First-principles data

crystal	space group	functional	result
Na3GaS3	P21/c	r2SCAN meta-GGA	mean on site force constant (Na) 31 N/m; mean on site force constant (Ga) 200 N/m; mean on site force constant (S) 106 N/m
SrLaMgRuO6	Pc	r2SCAN meta-GGA	mean on site force constant (Sr) 118 N/m; mean on site force constant (La) 155 N/m; mean on site force constant (Mg) 175 N/m; mean on site force constant (Ru) 591 N/m; mean on site force constant (O) 184 N/m
Hf₆Pd₇Al₁₆	No. 225	r2SCAN meta-GGA	mean on site force constant (Hf) 155 N/m; mean on site force constant (Pd) 147 N/m; mean on site force constant (Al) 138 N/m
magnesium perchlorate	No. 14	r2SCAN meta-GGA	mean on site force constant (Mg) 139 N/m; mean on site force constant (Cl) 1376 N/m; mean on site force constant (O) 370 N/m